Computed values

DFT-LDA predicts that HfMnIrGe (F-43m) has a Voigt-Reuss-Hill Poisson ratio ν_VRH of 0.350, a vL (polycrystal) of 4.844 km s⁻¹, a S-wave velocity of the polycrystalline material of 2.329 km s⁻¹ and a Debye temperature derived from elastic moduli of 322.7 K.
DFT (PBEsol) predicts that K₉NTe₃ (Pm-3m) has a Voigt-Reuss-Hill Poisson ratio ν_VRH of 0.291, a vL (polycrystal) of 3.171 km s⁻¹, a S-wave velocity of the polycrystalline material of 1.722 km s⁻¹ and a Debye temperature derived from elastic moduli of 173.3 K.
HSE06 hybrid DFT predicts that Sr₂LuFeO₆ (Fm-3m) has a Voigt-Reuss-Hill Poisson ratio ν_VRH of 0.278, a vL (polycrystal) of 6.316 km s⁻¹, a S-wave velocity of the polycrystalline material of 3.505 km s⁻¹ and a Debye temperature derived from elastic moduli of 498.2 K.
HISS predicts that Sc₄Po₃Te (Pm-3m) has a Voigt-Reuss-Hill Poisson ratio ν_VRH of 0.364, a vL (polycrystal) of 3.531 km s⁻¹, a S-wave velocity of the polycrystalline material of 1.631 km s⁻¹ and a Debye temperature derived from elastic moduli of 182.7 K.
DFT (PBEsol) predicts that AuRh₇ (Fm-3m) has a Voigt-Reuss-Hill Poisson ratio ν_VRH of 0.288, a vL (polycrystal) of 5.789 km s⁻¹, a S-wave velocity of the polycrystalline material of 3.160 km s⁻¹ and a Debye temperature derived from elastic moduli of 436.1 K.
vdW-DF2 gives BaSbO₃ (Pm-3m) (at 2 GPa) a Voigt-Reuss-Hill Poisson ratio ν_VRH of 0.262, a vL (polycrystal) of 5.785 km s⁻¹, a S-wave velocity of the polycrystalline material of 3.285 km s⁻¹ and a Debye temperature derived from elastic moduli of 430.0 K.
DFT (PBEsol) predicts that rock-salt SrO (Fm-3m) has a Voigt-Reuss-Hill Poisson ratio ν_VRH of 0.238, a vL (polycrystal) of 5.825 km s⁻¹, a S-wave velocity of the polycrystalline material of 3.415 km s⁻¹ and a Debye temperature derived from elastic moduli of 440.0 K. Experimentally, it has a Poisson's ratio of 0.21 (cubic, polycrystal, 293 K), a longitudinal speed of sound of 5.771 km/s (rock salt, single crystal, 298 K, Hill average from single-crystal constants, ultrasonic pulse), a transverse speed of sound of 3.43 km/s (rock salt, single crystal, 300 K, Hill average from single-crystal constants, ultrasonic pulse) and a Debye temperature of 438.1 K (rock salt, 298 K, from elastic constants, Hill average of single-crystal elastic constants, ultrasonic pulse).
DFT (PBEsol) gives CoPt (P4/nmm) a Voigt-Reuss-Hill Poisson ratio ν_VRH of 0.306, a vL (polycrystal) of 5.006 km s⁻¹, a S-wave velocity of the polycrystalline material of 2.645 km s⁻¹ and a Debye temperature derived from elastic moduli of 375.6 K.
DFT (PBEsol) predicts that cubic perovskite BaSiO₃ has a Voigt-Reuss-Hill Poisson ratio ν_VRH of 0.221, a vL (polycrystal) of 7.632 km s⁻¹, a S-wave velocity of the polycrystalline material of 4.566 km s⁻¹ and a Debye temperature derived from elastic moduli of 681.0 K.
MACE-MPA-0 (machine-learned potential) gives Ti₂TaNbRu₂Al₁₀ (I4/mmm) a Voigt-Reuss-Hill Poisson ratio ν_VRH of 0.389, a vL (polycrystal) of 6.040 km s⁻¹, a S-wave velocity of the polycrystalline material of 2.577 km s⁻¹ and a Debye temperature derived from elastic moduli of 347.9 K.
DFT (PBEsol) gives CuBC4N4 (P-43m) a Voigt-Reuss-Hill Poisson ratio ν_VRH of 0.451, a vL (polycrystal) of 6.543 km s⁻¹, a S-wave velocity of the polycrystalline material of 1.958 km s⁻¹ and a Debye temperature derived from elastic moduli of 266.0 K.
vdW-DF-cx predicts that BaSnS3 (Pm-3m) (at 12 GPa) has a Voigt-Reuss-Hill Poisson ratio ν_VRH of 0.311, a vL (polycrystal) of 5.785 km s⁻¹, a S-wave velocity of the polycrystalline material of 3.027 km s⁻¹ and a Debye temperature derived from elastic moduli of 356.2 K.
r2SCAN meta-GGA gives VNbFe₄ (F-43m) (on the lattice of VReFe4) a Voigt-Reuss-Hill Poisson ratio ν_VRH of 0.262, a vL (polycrystal) of 6.439 km s⁻¹, a S-wave velocity of the polycrystalline material of 3.658 km s⁻¹ and a Debye temperature derived from elastic moduli of 522.2 K.
WC predicts that SrWF₆ (Fm-3m) has a Voigt-Reuss-Hill Poisson ratio ν_VRH of 0.355.
DFT (PBEsol) gives ScAlBr6 (Fm-3m) a Voigt-Reuss-Hill Poisson ratio ν_VRH of 0.259, a vL (polycrystal) of 4.451 km s⁻¹, a S-wave velocity of the polycrystalline material of 2.537 km s⁻¹ and a Debye temperature derived from elastic moduli of 261.1 K.
r2SCAN meta-GGA predicts that Ba₂CaSeO₆ (Fm-3m) has a Voigt-Reuss-Hill Poisson ratio ν_VRH of 0.247, a vL (polycrystal) of 6.183 km s⁻¹, a S-wave velocity of the polycrystalline material of 3.582 km s⁻¹ and a Debye temperature derived from elastic moduli of 492.8 K.